Computed values

Within DD-RSH-CAM with spin-orbit coupling, defect chalcopyrite CdGa2Te4 (I-4) is found to have a computed band-gap energy of 1.90 eV.

NaCaTaS₄ (Pnma) was studied in r2SCAN+rVV10 with independent particles and HSE06's gap, where absorption reaches 1 per μm, where its photon energy at which the absorption coefficient reaches 1 μm⁻¹ equals 3.51 eV.

Within DFT-r2SCAN, K₂Na(BF₄)F₂ (I4̄m2) is found to have an atomic volume of 14.9 Å³ per atom.

Within DFT-r2SCAN, Li5PaO5 (C2/m) is found to have a m*_DOS,e of 6.24 m_e, an electron effective mass in the lightest direction of 1.95 m_e, a m*e along the heaviest axis of 19.57 m_e, a splitting between the lowest and next conduction bands at the conduction band minimum of 0.75 eV, a density of states effective mass of holes mdh of 2.66 m_e and an effective hole mass mh* along the direction of smallest mass of 1.23 m_e.

Within anisotropic Eliashberg theory in PBEsol, Hf₂Hg (I4/mmm) is found to have a critical temperature within the anisotropic Migdal–Eliashberg formalism of 3.9 K.

Within DFT-r2SCAN, NiPS (P2₁3) is found to have a bandwidth of hyperbolic dispersion of 0.00 eV, a chroma C* of 5, a color coordinate L* of 72, an a* (redness/greenness) of -1, a b* component in CIE L*a*b* color space of -5 and a minimum plasma energy over polarizations of 2.83 eV.

Within DFT-r2SCAN, LiMnS₂ (Pmmn) is found to have an atomic volume of 16.4 Å³ per atom.

TlCa₂SbTe₄ (Cmmm) was studied in r2SCAN+rVV10, where its atomic volume equals 32.6 Å³ per atom.

Sr₇Tl₆Br₂ (Fm3̄m) was studied in r2SCAN+rVV10, where its current spin polarization P (majority minus minority) equals 75 %, its root mean square Fermi velocity equals 3.11 10⁵ m/s, its lowest Drude plasma frequency in any crystal direction equals 2.11 eV, its ρλ figure of merit equals 41.6 10⁻¹⁶ Ω m², its ρ0λ along the optimal transport axis equals 41.6 10⁻¹⁶ Ω m² and its ρ0λ along the worst transport axis equals 41.6 10⁻¹⁶ Ω m².

NaPtB (Pbam) was studied in DFT-r2SCAN, where its bandwidth of hyperbolic dispersion equals 0.21 eV, its chroma C* equals 21, its color coordinate L* equals 48, its a* (redness/greenness) equals 0.00, its b* component in CIE L*a*b* color space equals -21 and its minimum plasma energy over polarizations equals 2.87 eV.

Cs₂SrCdBr₆ (I4/m) was studied in r2SCAN+rVV10, where its theoretical density equals 4.31 g/cm^3, its energy relative to competing phases equals 23 meV per atom and its cohesive energy Ec equals 3.25 eV atom⁻¹.

In experiments on Li3PO4 (Pmn21), the density is 2.46 g/cm³ (lithiophosphate, measured specific gravity). Within r2SCAN+rVV10, beta-Li₃PO₄ is found to have a theoretical density of 2.54 g/cm^3, an energy relative to competing phases of -156 meV per atom and a cohesive energy Ec of 5.09 eV atom⁻¹.

Within HSE06, on the structure from r2SCAN, Rb₄Ba₅W₇O₂₈ (P2) is found to have an optical dielectric constant ε∞ calculated with HSE06 of 2.82.

LiI₃ (P4₂/m) was studied in DFT-r2SCAN, where its electron effective mass in the lightest direction equals 0.35 m_e, its m*e along the heaviest axis equals 7.65 m_e, its m*_DOS,e equals 4.65 m_e, its splitting between the lowest and next conduction bands at the conduction band minimum equals 0.61 eV, its smallest vertical gap to the next band up among states near the conduction band edge equals 0.02 eV and its effective hole mass mh* along the direction of smallest mass equals 1.16 m_e.

AgLuSe2 (P3m1) was studied in DFT-HSE06, where its computed direct gap Eg^dir equals 2.52 eV.

Within DFT-r2SCAN, Sr₃CdZn₅O₉ (Cc) is found to have a net magnetization of 0.00 μB per atom.